r²SCAN+rVV10 gives the reaction B2H6(g) → BH3* + BH3(g) (dissociative adsorption; one BH3 stays on the Ge atom) at the two atoms of one dimer (bare Ge and bare Si) on 2×1-reconstructed Ge(001), otherwise H-terminated (2.56 nm² surface cell) (remark: the saddle covers only part of the step) a d(B–Ge) at the TS (bond formed) of 2.57 Å, a d(B–B) at the TS (bond cleaved) of 1.84 Å, a transition-state interatomic distance of the B–H bond broken in the reaction, smaller of two values of 1.33 Å, a TS bond length of the longer of the two B–H bonds that are cleaved of 1.64 Å and a lower limit of the transition-state imaginary frequency of 290 cm⁻¹.